| Formula | Space group | System | Functional | Remark | Result | lab value |
|---|---|---|---|---|---|---|
| Hf2ZrS2Se4 | Cm | sheet, 1 layer | SevenNet-0+D3(BJ) (machine-learned potential) | - | formation energy from the elements -1.35 eV atom⁻¹ | - |
| MoN (11-20) surface | P63/mmc, #194 | 5.7 Å film | DFT (PBE) | - | E_vac − E_F 3.98 eV | MoN (phase not stated): work function = 5.33 eV (capacitor top electrode material) |
| Al2In2P2AsSb | Pmm2 | - | PET-OMat-S (machine-learned potential) | - | G_H 31.11 GPa; E_VRH 79.11 GPa; highest Γ-point phonon frequency of the simulation cell 368.5 1/cm; mixing enthalpy with respect to Pmm2 In4P2AsSb and Pmm2 Al4P2AsSb 13.81 meV per atom; polycrystalline Poisson's ratio ν (Hill average) 0.272; Vickers hardness predicted by an empirical model 4.697 GPa | - |
| Li2CaSiO4 | I-42m | (100) surface, 7.5 Å film | DFT (PBEsol) | - | calculated direct band gap 3.735 eV | - |
| CdZnTe2 | P1, #1 | aluminum atom occupying a zinc lattice site (site 2 of 2), 1 in 8 | DFT (PBEsol) | doubtful | substitution energy 0.98 eV | - |
| Au3Ag | C2/m, #12 | neutral interstitial oxygen atom, 36-atom cell, Au-rich | DFT (PBEsol) | - | formation energy 1.59 eV | - |
| AlNbO4 | Pbcn | Zn substituting for Al, 1 in 8 | r2SCAN meta-GGA | - | lattice parameter along the a axis 4.487 Å; b lattice parameter 11.37 Å; c lattice constant 4.777 Å; ⟨d⟩ from the doped site to its 6 NNs 2.025 Å; volumetric strain based on volume per atom 1.181 % | - |
| LiSrTiH6 | F-43m, #216 | nickel atom occupying a lithium lattice site, 1 in 4 | r2SCAN meta-GGA | doubtful | lattice parameter along the a axis 7.544 Å; ⟨d⟩ from the doped site to its 6 NNs 1.755 Å; volumetric strain based on volume per atom -3.635 % | - |